Simulation summary

We ran PBEsol on TaMnCu6 (space group P4/mmm) (on the lattice of TaMnNi6) and found that its net magnetic moment μ is 0.43 Bohr magnetons per atom. We ran r2SCAN on tetragonal Cu$_2$Y$_2$S$_5$ (space group P4$_2$/m, No. 84) and found that its electronic density of states near the Fermi level (within about 0.4 eV) is 0.300 states/eV per atom, its elastic stiffness coefficient c$_{11}$ is 109.6 GPa, its elastic stiffness coefficient c$_{12}$ is 66.09 GPa, its elastic stiffness coefficient c$_{13}$ is 51.23 GPa, its elastic stiffness coefficient c$_{33}$ is 171.1 GPa and its elastic stiffness coefficient c$_{44}$ is -11.17 GPa. When tetragonal BiCa$_4$S$_2$Cl (space group I4/mmm, No. 139) is calculated with TPSSh, the calculated bandgap energy is 1.77 eV. We ran LDA on PbSn4HgSe6 (space group P2/m) and found that its electronic density of states near the Fermi level (within about 0.4 eV) is 0.265 states/eV per atom. When Ca2GeS3 (space group C2/c) is calculated with SOGGA, the onset energy of strong light absorption (abs. coeff. 10/μm) is 2.363 eV, the optical reflectance for 589 nm light is 30.22 %, the RI at 589 nm is 3.442, the k at 589 nm is 0.012, the RI at 193 nm is 1.525 and the k at 193 nm is 1.748. When tetragonal Co$_3$Nb (space group I4/mmm, No. 139) (at 6 GPa) is calculated with MACE-MPA-0 (machine-learned potential), the cell volume per atom is 12.1 Å³/atom. When Ga2O3 (space group Pnma) is calculated with HSE06, the calculated bandgap energy is 3.39 eV. As measured, Ga2O3 (C2/m) has a band gap of 4.85 eV (300 K). When monoclinic Re$_2$TaAl$_5$Ti (space group Cm, No. 8) is calculated with AM05, the calculated bandgap energy is 0.00 eV. We ran evGW@r²SCAN on orthorhombic AuYOS (space group Cmme, No. 67) (-1% biaxial strain in the (001) plane) and found that its calculated E$_g$ (direct) is 0.890 eV. We ran PET-OMat-S (machine-learned potential) on trigonal ZnHg$_3$Cd$_2$S$_6$ (space group P3m1, No. 156) and found that its min. optical phonon freq. at Γ (imag. as negative) is 20.44 cm-1. When tetragonal RuZrSi (space group P4/nmm, No. 129) is calculated with GAM (remark: doubtful: it relaxed to a cell whose proportions differ from the given one's by over 8%), the electronic density of states near the Fermi level (within about 0.2 eV) is 0.948 states/eV per atom and the energy difference ΔE with respect to the Pnma phase is 161.7 meV/atom. We ran HSE06 on Na3LiGa4C4 (space group P-6m2) and found that its calculated E$_g$ (direct) is 0.875 eV and its hole eff. mass (directional harmonic avg.) is 0.572 m₀. When rhombohedral Mg$_2$Pb$_3$Se$_5$ (space group R$\bar{3}$m, No. 166) (+2% biaxial strain in the (11-20) plane) is calculated with MACE-MPA-0 (machine-learned potential), the E$_{strained}$ − E$_{unstrained}$ is 5.123 meV/atom and the average in-plane stress (tensile positive) is 1.521 GPa. We ran PET-OMat-S (machine-learned potential) on rhombohedral CGe$_{11}$Si$_2$ (space group R3m, No. 160) and found that its bulk modulus K is 66 GPa. When rhombohedral ZnMg$_4$Se$_5$ (space group R3m, No. 160) is calculated with PBEsol, the total (electronic + ionic) dielectric constant is 7.9. When tetragonal Cu$_3$Zn$_4$ (space group I4/mmm, No. 139) (+1.5% uniaxial strain along [110]) is calculated with r2SCAN, the average transverse strain is -0.375 %. We ran HSE12s on orthorhombic MoV$_{11}$ (space group Immm, No. 71) (remark: doubtful: it relaxed to a cell whose proportions differ from the given one's by over 8%) and found that its calculated bandgap energy is 0.00 eV. When Ti6CrSb2 (space group Amm2) (at 9 GPa) is calculated with PBEsol (remark: doubtful: the average over energy may be far from the value at the Fermi level itself, and can even change the other way), the electronic density of states near the Fermi level (within about 0.2 eV) is 1.065 states/eV per atom. We ran MS-B86bl on MoNi7 (space group P-6m2) and found that its enthalpy of formation is 0.04 eV atom⁻¹. When Nb5WMo4 (space group P4/mmm) is calculated with PBEsol, the cell volume per atom is 16.3 Å³/atom. When orthorhombic Ni$_3$Ti (space group Pmmn, No. 59) is calculated with r2SCAN, the bulk modulus K is 210 GPa. We ran LAK on cubic Pt$_3$PdGe$_8$ (space group Pm$\bar{3}$m, No. 221) (remark: doubtful) and found that its optical reflectance for 589 nm light is 52.34 %, its RI at 589 nm is 2.890 and its k at 589 nm is 3.021. We ran OFR2 on hexagonal CuTaSi (space group P6$_3$/mmc, No. 194) and found that its enthalpy of formation is -0.21 eV atom⁻¹. We ran r²SCAN+D3(BJ) on tetragonal AlAu$_5$ (space group P4/mmm, No. 123) and found that its electronic density of states near the Fermi level (within about 0.2 eV) is 0.272 states/eV per atom. We ran HSE06 on tetragonal AlNi$_3$Y$_2$Ge$_4$ (space group P$\bar{4}$m2, No. 115) (remark: doubtful) and found that its electronic density of states near the Fermi level (within about 0.2 eV) is 0.246 states/eV per atom. We ran SOGGA on Cd2Hg3S5 (space group R3m) (+1.2% uniaxial strain along [1-100]) and found that its calculated bandgap energy is 0.00 eV. We ran HSE06 on orthorhombic InGe$_2$Te$_3$ (space group Immm, No. 71) and found that its calculated bandgap energy is 0.00 eV. We ran PET-OMat-S (machine-learned potential) on orthorhombic Al$_4$PdCa (space group Cmcm, No. 63) (remark: without LO-TO splitting) and found that its highest Γ-point phonon frequency is 352 cm-1. When PuGe (space group Pnma) (+1% biaxial strain in the (100) plane) is calculated with PET-OMat-S (machine-learned potential) (remark: doubtful: it relaxed to a cell whose proportions differ from the given one's by over 8%), the cell volume per atom is 23.5 Å³/atom. We ran PBEsol+U on cubic PbFeBa$_2$O$_6$ (space group Fm$\bar{3}$m, No. 225) (at 9 GPa) (remark: not the ground state) and found that its electronic density of states near the Fermi level (within about 0.2 eV) is 0.124 states/eV per atom, its spin polarization near the Fermi level is 98.42 % and its largest local magnetic moment (spin contribution) is 3.648 μ_B. We ran PBEsol+SOC on CuCoPtPd (space group Pmmm) and found that its net magnetic moment μ is 0.64 Bohr magnetons per atom. When monoclinic TiZrGeSi$_3$ (space group C2, No. 5) (+3.6% uniaxial strain along [001]) is calculated with AM05, the electronic density of states near the Fermi level (within about 0.2 eV) is 0.380 states/eV per atom.